CrIr8 [I4/mmm]
functional: DFT (PBEsol)
density of states N(E) averaged over approximately EF ± 0.4 eV: 0.851 states/eV per atom

MnAu9Ag2 [P4/mmm], neutral antisite manganese on the gold sublattice (site 3 of 4), 24-atom cell, from the pure elements
functional: DFT (PBEsol)
remark: not the ground state
formation energy: 0.2 eV

Ni5Ag3 [Cmmm]
functional: DFT (PBEsol)
density of states N(E) averaged over approximately EF ± 0.4 eV: 1.468 states/eV per atom
spin polarisation in the vicinity of the Fermi level: -45.42 %
largest local spin magnetic moment μ_spin: 0.481 μ_B
magnetocrystalline anisotropy energy (MAE, easy axis positive): 0.023 meV per atom
MCA energy density (+ easy axis, − easy plane): 0.291 MJ/m³
element-resolved orbital moment for the most magnetic element: 0.051 μ_B

Hf2GaBi3 [P-4m2]
functional: BLYP
density of states N(E) averaged over approximately EF ± 0.4 eV: 0.463 states/eV per atom

BaScAs (101) [P4/nmm], 15.9 Å film
functional: PET-MAD-S 1.6 (machine-learned potential)
surface formation energy: 0.8 J m-2

Ga4Al2PAs5 [Pm], neutral copper interstitial, 24-atom cell
functional: r2SCAN meta-GGA
largest host-atom relaxation distance: 0.140 Å

BiGaO3 [P21/c], (001) surface, 11.3 Å film
functional: mBEEF
ionization potential (IP): 6.1 eV

CaZn4Si3 [P4/mmm]
functional: PET-OMAD-S (machine-learned potential)
ΔEf: -0.2 eV atom⁻¹